DFT results

compound  system  theory  remark  result
one Ga atom on free-standing monolayer 1H-WS2 with a vacancy of one W and all its six S neighbours  where it lands  r²SCAN+rVV10  this method missed its lab check  distance of the atom from the monolayer mid-plane 0.01 Å
one In atom on free-standing monolayer 1H-WSe2 with two neighbouring empty Se columns  where it lands  r²SCAN+rVV10  this method missed its lab check  distance of the atom from the monolayer mid-plane 2.91 Å
Fe (single atom) / free-standing pristine 1L 1H-WS₂  where it lands  r²SCAN+rVV10  this method missed its lab check  distance of the atom from the monolayer mid-plane 2.52 Å
one Bi atom on free-standing graphene with a four-atom hole (one C and its three neighbours) whose 6 rim atoms each carry one H  where it lands  r²SCAN+rVV10  this method missed its lab check  distance of the atom from the monolayer mid-plane 1.82 Å
lone W atom on free-standing graphene with a N–O alternately co-doped double vacancy (4 rim atoms substituted)  where it lands  r²SCAN+rVV10  this method missed its lab check  distance of the atom from the monolayer mid-plane 0.29 Å
one V atom on substrate-free graphene with a complex of one C vacancy and 3 N substitutionals on its rim sites  where it lands  r²SCAN+rVV10  this method missed its lab check  distance of the atom from the monolayer mid-plane 1.28 Å
one Na atom on free-standing monolayer 1H-TaS2 with one Ta vacancy  where it lands  rev-vdW-DF2  the same calculation in r2SCAN+rVV10 missed its lab check  distance of the atom from the monolayer mid-plane 3.50 Å
single Cs atom on a freestanding 1L graphene sheet with no defects  at the transition state for passing through  r²SCAN+rVV10  -  distance of the atom from the monolayer mid-plane 0.06 Å; QB(Cs) 0.85 e; Hirshfeld spin population of Cs, N↑ − N↓ 0.01 Bohr magnetons; spin moment of the whole cell (N↑ − N↓) 1 Bohr magnetons; shortest Cs-C distance 2.37 Å; sheet deformation energy 16.96 eV